Calculated properties

Formula & System & Method & Remark & O 1s binding energy shift in the initial-state approximation, relative to the O mean in the pristine film [eV] & ΔE$_B$(O 1s, initial state) with respect to the same site in the defect-free cell [eV] \\
\hline
InGaZnO$_4$ in the amorphous phase & O atom (neighbours Ga at 1.89 Å (which has 4 O), Ga at 1.92 Å (4 O), In at 2.20 Å (5 O), Zn at 2.20 Å (5 O); 2.54 Å from the defect) at an O vacancy (charge +2; the missing O was bonded to 3 In and 1 Ga; nearest metals Ga at 2.2 Å, In at 2.2 Å, In at 2.3 Å, In at 2.6 Å and Ga at 3.4 Å) & DFT (r2SCAN) & not checked against measurements; a learned potential made the glass; without the cell's charged background, about 0.2 eV higher per unit of positive charge; with the core hole its sign may differ & 1.29 & 0.76 \\